Computed values

A S substitutional next to the F interstitial in diamond cubic silicon [No. 227] (charge state 0, C1 symmetry, close to Cs) was studied in RPBE at r²SCAN's lattice, where its bond length F-Si (at the defect, 64-site cell, one k-point) equals 1.650 Å and its mean distance from S to 3 Si neighbours (for the defect's S, 64-site cell, one k-point) equals 2.320 Å.

Within r²SCAN+rVV10, an F atom (bonded to Si of the surface; one of 3 alike) of reacted octafluorocyclobutane (split into C4F5 (on N and Si) and 3 × F (on Si)) on β-Si3N4 (0001) surface without adsorbates (adsorption density 0.67 nm⁻²) (remark: the surface is metastable, as it has a lower form; other products may be lower) is found to have a bond length F-Si (to the surface) of 1.58 Å and a height above the adsorbate-free surface's top heavy atom of 1.1 Å.

F on the C site next to a Si-site vacancy in 4H-silicon carbide (4H structure, net charge -2, near-Cs geometry, strictly C1) was studied in RPBE at r²SCAN's lattice, where its bond length F-Si (at the defect) equals 1.656 Å.

Sb on Si's site next to interstitial F in zinc-blende SiGe [F-43m] (an ordered alloy, charge 0, Cs symmetry) was studied in HSE06 at r²SCAN's lattice (remark: the defect has a further local mode, which wasn't calculated), where its bond length F-Si (at the defect, 64-site cell, one k-point) equals 1.815 Å.

F on the O site next to a Si-site vacancy in orthorhombic disilicon dinitride oxide (Si2N2O) [No. 36] (q = -2, point group C1) was studied in RPBE at r²SCAN's lattice, where its bond length F-Si (at the defect) equals 1.598 Å.